{"formula": "ZrTe2", "sg": "No. 164", "case": "neutral vacancy on the zirconium sublattice (V_{Zr}), 27-atom supercell, Te-rich conditions", "xc": "SevenNet-0 (machine-learned potential)", "remark": "doubtful: it includes the strain energy of another functional's geometry", "formation energy [eV]": 0.8}
{"formula": "α-Li3Sb", "case": "neutral oxygen interstitial (O_{i}), 24-atom supercell, Sb-rich conditions", "xc": "DFT-r2SCAN", "remark": "doubtful: it includes the strain energy of another functional's geometry", "formation energy [eV]": -2.3}
{"formula": "Si5C3Ge2", "sg": "No. 8", "case": "neutral germanium interstitial (Ge_{i}), 30-atom supercell, referenced to the pure elements", "xc": "PET-OMat-S (machine-learned potential)", "formation energy [eV]": 5.0}
{"formula": "As4P", "sg": "No. 8", "case": "neutral vacancy on the arsenic sublattice (V_{As}) (site 3 of 8), 30-atom supercell, P-rich conditions", "xc": "PET-OMat-S (machine-learned potential)", "remark": "doubtful: it includes the strain energy of another functional's geometry", "formation energy [eV]": 0.9}
{"formula": "ordered In0.75Ga0.25Se0.75S0.25", "sg": "No. 156", "case": "neutral selenium antisite on the sulfur site (Se_{S}), 32-atom supercell, referenced to the pure elements", "xc": "PET-OMat-S+D3(BJ) (machine-learned potential)", "formation energy [eV]": 0.2}
{"formula": "ordered Sc0.5Ga0.5N", "sg": "No. 166", "case": "neutral gallium antisite on the scandium site (Ga_{Sc}), biaxial ε∥ = +1% in (0001) ({111} in cubic indices), 28 atoms/cell, μi from the pure elements", "xc": "DFT-PBE", "formation energy [eV]": 3.8}
{"formula": "WRuIr2O8", "sg": "No. 65", "case": "neutral carbon interstitial (C_{i}), 24-atom supercell, referenced to the pure elements", "xc": "LAK", "remark": "doubtful: it includes the strain energy of another functional's geometry", "formation energy [eV]": 3.3}
{"formula": "WSeTe", "case": "neutral vacancy on the tellurium sublattice (V_{Te}) in a sheet, 36-atom supercell, referenced to the pure elements", "xc": "rSCAN", "remark": "doubtful: it includes the strain energy of another functional's geometry", "formation energy [eV]": 2.1}
{"formula": "Ge2Sn", "sg": "P3m1", "case": "neutral Ge-on-Sn antisite (site 3 of 4), 36-atom cell, Sn-rich", "xc": "MACE-MPA-0 (machine-learned potential)", "formation energy [eV]": -0.3}
{"formula": "MnS2", "sg": "Pa-3", "case": "neutral S vacancy, 24-atom cell, Mn-rich", "xc": "SCAN", "remark": "doubtful: it includes the strain energy of another functional's geometry", "formation energy [eV]": 2.7}
{"formula": "B20 PtAl", "case": "neutral vacancy on the aluminum sublattice (V_{Al}), 32-atom supercell, Pt-rich conditions", "xc": "PET-MAD-S 1.6 (machine-learned potential)", "formation energy [eV]": 0.5}
{"formula": "TiSn2S4Se2", "sg": "P-3m1", "case": "neutral Ti vacancy, 36-atom cell, from the pure elements", "xc": "DFT (LDA)", "remark": "doubtful: it includes the strain energy of another functional's geometry", "formation energy [eV]": 6.9}